First-principles data

α-cristobalite SiO2(101) surface with 4.9 single silanol groups per nm², band of the bend of OH bonded to Si (mixed with the Si-O stretch of OH bonded to Si; motion of the slab's own bonds; the higher in wavenumber of 2 such; 4 modes per cell) at the reacting site before the step O-SiMe3* + BCl3 → O-BCl2* + SiMe3Cl (earlier: SiMe3(NMe2) binds at O-H and loses NMe2 as HNMe2), 1.6 nm² supercell by r2SCAN+rVV10 (remark: such values missed their lab check in r2SCAN+rVV10) → harmonic wavenumber (intensity-weighted mean) 981 cm-1
reaction 1/2 [ScI3]2(g) + 5/2 SiH3CH3(g) → ScSi(s) + 3/2 SiI2(g) + 5/2 H2(g) + 5/2 CH4(g) by r2SCAN+rVV10//rev-vdW-DF2 (remark: this method missed its lab check, putting depositions too far uphill) → electronic reaction energy 2.96 eV, reaction free energy with each gas at 1 bar (200 °C) 0.98 eV, reaction free energy with each gas at 1 bar (300 °C) 0.58 eV, reaction free energy with each gas at 1 bar (400 °C) 0.18 eV
bare (110)-oriented Ta, band of the bend of CH bonded to two C and Ru (the 5th highest in wavenumber of 6 such; 2 modes per cell) at the reacting site after the step RuCp2 → Ru(C5H5)* + C5H5*, 1.2 nm² supercell by r2SCAN+rVV10 (remark: such values missed their lab check in r2SCAN+rVV10; the product may have lower forms) → harmonic wavenumber (intensity-weighted mean) 880 cm-1, harmonic wavenumber with D in place of H 699 cm-1
bare (0001)-oriented Ru, band of the skeletal bend at Ru bonded to C and 9 Ru (mixed with the skeletal bend at CH2 bonded to C and three Ru; antisymmetric Ru-C stretch of CH2 bonded to C and three Ru; one mode per cell) at the reacting site after the step ZnEt2 → ZnEt* + Et*, 1.0 nm² supercell by r2SCAN+rVV10 (remark: such values missed their lab check in r2SCAN+rVV10; the product may have lower forms) → harmonic wavenumber 322 cm-1, harmonic wavenumber with D in place of H 275 cm-1
(100)-oriented Si0.5Ge0.5 with a 2×1 surface whose dimer atoms each carry one Cl, etch step (*Si)2SiCl2 + Cl2(g) → (*Si)SiCl3 + *SiCl (Cl2 breaking the Si-Si back bond; once the site has reacted with 1 Cl2), initial d(Si–Cl) = 2.04 and 2.06 Å, d(Si–Si) = 2.33 and 2.33 Å at the reacting Si, 2.33 Å bond cleaved, 1.22 nm² supercell by transition-state theory on r2SCAN+rVV10 (remark: this method missed its lab check on barriers; a higher saddle may lie on the way; a lower path may exist; includes the strain of a crowded layer; one random arrangement of the alloy) → log10 of the rate of crossing the barrier in s⁻¹ (from the gas at 1 Torr, per free site, 25 °C) -11.3, log10 of the rate of crossing the barrier in s⁻¹ (from the gas at 1 Torr, per free site, 250 °C) -5.5, log10 of the rate of crossing the barrier in s⁻¹ (from the gas at 1 Torr, per free site, 600 °C) -2.3, log10 of the rate constant of crossing the barrier in s⁻¹ (from the adsorbed state, 25 °C) -4.9, log10 of the rate constant of crossing the barrier in s⁻¹ (from the adsorbed state, 250 °C) 2.1
amorphous oxide with a metal composition of In:Ga:Zn = 2:1:3, In atom (with a share of the trapped electrons; neighbours O at 2.20, 2.23, 2.26 and 2.45 Å; nearest metal Zn at 2.65 Å; 3.23 Å from the defect) at interstitial H (charge -1; as a hydroxyl; nearest metals Zn at 2.5 Å, Zn at 2.6 Å, In at 2.8 Å, Ga at 3.0 Å and In at 3.2 Å) by HSE06 on r2SCAN geometries (remark: such values missed their lab check, which had only other elements; a learned potential made the glass; it may ionize in a larger cell; metals trap two of the electrons, and in HSE06 such forms are almost never as stable as charge +1; includes a lasting rearrangement of the glass) → quadrupole coupling C_Q of ¹¹⁵In -321 MHz, field-gradient asymmetry η 0.40
diamond cubic Si [Fd-3m], In on Si's site next to interstitial C, net spin 1 μB at charge 0 and 0 μB at charge -1 by HISS (remark: this method missed its lab check) → transition level above valence band (0/-1) 0.88 eV, transition level below conduction band (0/-1) 0.55 eV
interstitial H in amorphous In2O3 (in cells of 150 atoms), model 6 (150 atoms/cell) by HSE06 (relaxed in HSE06) (remark: a learned potential made the glass; the activation energy is too high, to judge by measurements on In-Ga-Zn oxides) → long-range migration barrier from the deepest site (charge +1) 1.51 eV
a-Al2O3 with OH coverage of 7.2 nm⁻², surface O atom (bonded to H and Al, and to Ta of the adsorbate; level with the adsorbate-free surface's top heavy atom) beside intact adsorbed Ta(NtBu)(NEt2)3, adsorbed at a surface density of 0.45 × 10¹⁴ per cm² by r2SCAN+rVV10 (remark: one small patch, and a learned potential made the glass; the surface is metastable, as it has a lower form; at best metastable, as a reacted form is lower) → bond length O-H 0.96 Å, bond length O-Al 1.77 Å, bond length O-Ta (to the adsorbate) 2.31 Å
reaction Al(CH3)* + H* → Al* + CH4* on Al/Cu-terminated θ-CuAl2(101) by harmonic transition-state theory on rev-vdW-DF2 (remark: this method missed its lab check on barriers) → log10 of the forward rate constant in s⁻¹ (200 °C, per site at unit coverages) -4.3, log10 of the forward rate constant in s⁻¹ (300 °C, per site at unit coverages) -1.4, log10 of the forward rate constant in s⁻¹ (400 °C, per site at unit coverages) 0.8, log10 of the backward rate constant in s⁻¹ (300 °C, per site at unit coverages) -2.9
F/NH-terminated β-Si3N4(0001) (6.0 F/nm², 6.0 NH/nm²), ligand transfer F* + Hhfac → hfac* + HF, which hands hfac to a top Si atom (originally bonded to 3 N and 1 F), surface unit cell of 1.50 nm² by r2SCAN+rVV10 (remark: this method missed its lab check on barriers) → activation barrier (from the adsorbed state) 2.18 eV, transition-state energy (relative to the separated reactants) 1.55 eV, reverse barrier (from the adsorbed products) 1.20 eV, overall barrier (largest rise from any state to a later one, desorption included) 2.18 eV
layered hexagonal Zn0.67Mg0.33O with Sc donors on 12.5% of the cation sublattice and compensating metal-site vacancies on 6.25% of it, flat layers imposed, relaxed lattice parameters and positions (zero stress), one Zn23Mg16Sc6O48 SQS, no configurational averaging by r²SCAN (remark: not checked against measurements) → lattice constant a 3.495 Å, lattice constant c 4.344 Å
(111) surface of TiN with a full NH overlayer where the next nitrogen layer would lie, N atom (in C6H18N3Ti; bonded to 2 C and Ti; accepting an H bond from N; one of 2 alike) of the adsorbed product of the step N-Ti(NEtMe)3* + NH3 → N-Ti(NH2)(NEtMe)2* + HNEtMe (earlier: Ti(NEtMe)4 binds at N-H and loses NEtMe as HNEtMe), adsorbed at a surface density of 1.08 × 10¹⁴ per cm² by RPBE ΔSCF on r2SCAN+rVV10 geometries (remark: its lab check passed, but had no case like this; an idealized termination; the product may have lower forms; the hole is probably overscreened in this small cell) → core-level N 1s binding energy (from the Fermi level, calibrated to one measured line) 397.87 eV, core-level N 1s binding-energy shift (relative to the substrate's own line) 0.65 eV
reaction 20 Mo(s) + MoCp2Cl2(g) → MoCl2(s) + 10 Mo2C(s) + 5 H2(g) by rev-vdW-DF2 (remark: this method missed its lab check, putting depositions too far uphill) → electronic reaction energy -7.60 eV, reaction free energy with each gas at 1 bar (200 °C) -10.96 eV, reaction free energy with each gas at 1 bar (300 °C) -11.37 eV, reaction free energy with each gas at 1 bar (400 °C) -11.82 eV
MoS2 [#194], 2H phase, stretched in the [0001] direction, transverse and shear stresses relaxed by r2SCAN+rVV10 → shortest Mo-S distance (among the unstrained crystal's neighbours, at the highest stress) 2.4 Å, longest Mo-S distance (among the unstrained crystal's neighbours, at the highest stress) 2.40 Å
AlH3(N(CH3)3) adsorbed on Ir(111) precovered with 2.5 Me-amd per nm², 1.61 nm² cell, Me-amd: N,N'-dimethylacetamidinate by RPBE//rev-vdW-DF2 (remark: the same calculation in rev-vdW-DF2 missed its lab check on clean surfaces; it may split as it lands; the clean surface's cell may differ in width) → change in adsorption energy from the clean surface (positive if weaker) 1.78 eV
AlGa3P4 [#215], substitutional Co on the Ga site, ordered alloy, chemical potentials referenced to the elemental phases by r2SCAN with HSE06 band edges (remark: not checked against measurements) → formation energy with Fermi level in mid gap 1.26 eV, most stable charge with Fermi level in mid gap -1 e
loss of one H atom from adsorbed AlHF2 to the Pt(111) surface, leaving AlF2* and H* by rev-vdW-DF2 (remark: the saddle is mainly another motion than the bond's breaking) → Al-H distance in the transition state (breaking bond) 1.60 Å, magnitude of the transition state's imaginary frequency (rigid slab) 121 cm-1, net Bader charge on the adsorbate in the transition state 0.08 e, zero-point correction to the forward barrier -0.01 eV
near-interface N_O plus H in an a-HfO2/a-In3GaZn2O8 stack, 6.4 Å into the a-In3GaZn2O8 from interface 1 by TASK (remark: one site in one model; a metastable level in HSE06; the glass itself may hold the carrier; the passivant doesn't stay bonded at the defect; includes a wider rearrangement of the stack; its depth differs with its charge; the same calculation in HSE06 missed its lab check) → transition level above valence band of amorphous In3GaZn2O8 (+6/+5) 0.00 eV, transition level above valence band of amorphous In3GaZn2O8 (+3/+2) 1.26 eV
amorphous oxide with a metal composition of In:Ga:Zn = 2:1:2, random O atom, no defects by r2SCAN with a full core hole (remark: such values missed their lab check; a learned potential made the glass) → onset of the O K-edge absorption (where the cross-section reaches 0.25 Mb, with 1 eV broadening, calibrated to ZnO's measured peak, mean over the 3 sites where it's bonded to 2 In and 2 Ga) 532.28 eV, onset of the O K-edge absorption (where the cross-section reaches 0.25 Mb, with 1 eV broadening, calibrated to ZnO's measured peak, mean over the 5 sites where it's bonded to 2 In, 1 Ga and 1 Zn) 532.04 eV, onset of the O K-edge absorption (where the cross-section reaches 0.25 Mb, with 1 eV broadening, calibrated to ZnO's measured peak, mean over the 8 sites where it's bonded to 2 In and 2 Zn) 531.81 eV, onset of the O K-edge absorption (where the cross-section reaches 0.25 Mb, with 1 eV broadening, calibrated to ZnO's measured peak, mean over the 7 sites where it's bonded to 3 In and 1 Zn) 531.52 eV, onset of the O K-edge absorption (where the cross-section reaches 0.25 Mb, with 1 eV broadening, calibrated to ZnO's measured peak, mean over the 6 sites where it's bonded to 1 In, 1 Ga and 1 Zn) 532.00 eV, onset of the O K-edge absorption (where the cross-section reaches 0.25 Mb, with 1 eV broadening, calibrated to ZnO's measured peak, mean over the 3 sites where it's bonded to 1 In, 1 Ga and 2 Zn) 532.12 eV
Al2O3 on GaN(0001), N atom (bonded to 3 Ga at 1.85 Å; 2.1 Å from the defect's centre; 3.5 Å into the GaN from the interface at the N face (000-1) of GaN) at a Ga vacancy (charge -2; spin moment 1 μB; 4.2 Å into the GaN from the interface at the N face (000-1) of GaN) in a stack by r2SCAN ΔSCF on HSE06 geometries (remark: atoms' shifts narrowly missed their lab check; one small model of the interface; the glass has partly ordered; the mean of any spin-split line) → core-level N 1s binding-energy shift (relative to the same atom without the defect) -2.12 eV
wurtzite AlN [#186], substitutional W on the Al site, charge -1, spin 2, about Cs symmetry, nucleus: W with 4 N at 2.03 to 2.17 Å, part of the defect and with the most spin by PBEsol on HSE06 geometries (remark: transition-metal guests' couplings missed their lab check; sensitive to the k-mesh; much of the isotropic part may be the PAW potential's error; the PAW potential made test molecules' isotropic parts too large; the orbital term is left out, and may be large; the isotropic part lacks core polarization) → isotropic ¹⁸³W hyperfine coupling a 12.4 MHz
Al3Zr [#139], freestanding 1.22 nm thick membrane with (101) surface orientation, made, D0₂₃, 25 atomic layers, symmetric Al termination, cleaved 0.49 Å above the next Al plane, 300 K, transport along [010] by r²SCAN (remark: not checked against measurements) → ballistic conductance per width 6.16 G₀/nm, ballistic conductance per cross-sectional area 0.392 ×10¹⁵ S/m², ratio to the bulk's ballistic conductance per area 0.900, ratio to the bulk's conductivity (at the same constant relaxation time) 0.370
SiO2/GaN(1-100) stack, O atom (bonded to 2 Si at 1.63 to 1.64 Å with an angle of 140°; 4.7 Å from the defect's centre; 5.3 Å into the amorphous SiO2 from the interface) at an O vacancy (charge 0; 4.3 Å into the amorphous SiO2 from the interface) in a stack by HSE06 ΔSCF (remark: atoms' shifts narrowly missed their lab check; one small model of the interface) → core-level O 1s binding-energy shift (relative to the same atom without the defect) -0.06 eV
O vacancy complexed with NH near the o-Hf0.5Zr0.5O2(100)/a-Al2O3 heterointerface, 0.0 Å into the a-Al2O3 from interface 1 by HISS (remark: one site in one model; a lower structure may be missing; not checked against measurements) → passivation reaction energy (negative if exothermic) exchanging atoms with N2 molecules and H2 molecules (Fermi level at mid-gap of orthorhombic Hf0.5Zr0.5O2) 0.37 eV, passivation reaction energy (negative if exothermic) from NH3, releasing H2 (Fermi level at mid-gap of orthorhombic Hf0.5Zr0.5O2) 1.60 eV
hydroxylated anatase TiO2(001) (4.7 terminal OH nm⁻²), reaction O-Ti(OiPr)3* → O-Ti(OH)(OiPr)2* + MeCH=CH2 (alkene elimination; following O-H* + Ti(OiPr)4 → O-Ti(OiPr)3* + iPrOH; the grafted Ti is bonded to one O and one OH of the surface), surface cell area 1.28 nm² by transition-state theory on ωB97M-V//r2SCAN+rVV10 (remark: not checked against measurements; the forward barrier counts from a state in which a bond has already changed) → log10 of the rate constant of crossing the barrier in s⁻¹ (from an intermediate, 100 °C) -12.9, log10 of the rate constant of crossing the barrier in s⁻¹ (from an intermediate, 200 °C) -7.4, log10 of the rate constant of crossing the barrier in s⁻¹ (from an intermediate, 300 °C) -3.7, log10 of the rate constant of crossing the barrier in s⁻¹ (from an intermediate, 400 °C) -1.2
In-doped layered hexagonal GaN (8.33% of cation sites, layers held flat), wz (0001) in-plane lattice, ε∥ = +3%, 1 SQS, Ga44In4N48 by LDA (remark: not checked against measurements) → energy relative to the wurtzite film 425.0 meV per formula unit
7 atomic layers of N-terminated rocksalt TiN(111) sandwiched between C40 TaSi2(0001) electrodes, layers named in order from the bottom, domain matching 3:7:3 in surface cells, strain within 3%, close-packed rows offset in azimuth by 17° then 17° relative to the preceding layer by r²SCAN (remark: this method missed its lab check; an idealized interface) → work of adhesion (between the lower TaSi2 and the TiN) 2.74 J/m²
the aqueous conversion of [La(C2HO4)(H2O)7]²⁺ (capped square antiprismatic, singlet, ligand bound by 2 carboxyl O, protonated at carboxyl O) to [La(C2HO4)(H2O)8]²⁺ (capped square antiprismatic, singlet, ligand bound by 1 carboxyl O, protonated at carboxyl O), balanced by liquid water; ligand, in any protonation state: oxalate by PBE0-D3(BJ)/SMD//B3LYP-D4 with no outer waters (remark: not checked against measurements) → standard Gibbs energy change at 25 °C 8.5 kJ/mol
aqueous conversion of [Cd(C5H7O2)(OH)(H2O)2] (distorted trigonal bipyramidal, singlet, ligand bound by 2 carbonyl O) to [Cd(C5H7O2)(OH)(H2O)] (tetrahedral, singlet, ligand bound by 2 carbonyl O), balanced by liquid water; ligand, in any protonation state: acetylacetonate by r2SCAN-D4/SMD//B3LYP-D4 with no outer waters (remark: not checked against measurements) → standard Gibbs energy change at 25 °C 1.8 kJ/mol
MgF2 (110), reaction Mg(Me2amd)2* → Mg vacancy + Mg(Me2amd)2(g) (Me2amd = N,N'-dimethylacetamidinate) at a top Mg atom (originally bonded to 5 F), surface unit cell of 1.58 nm² by HSE06-D3(BJ)//r2SCAN+rVV10 (remark: not checked against measurements; a state may be metastable; crowded by its periodic images) → desorption energy of the etch product 3.92 eV
wurtzite GaN, B interstitial, in the q = +3 charge state by r2SCAN + T-matrix (remark: not checked against measurements; the defect's scattering is probably a little low; a charged defect's resonance can depend on the cell's size) → lowest resonant phonon-scattering frequency (sharp or broad, from the scattering phase shifts) 2.3 THz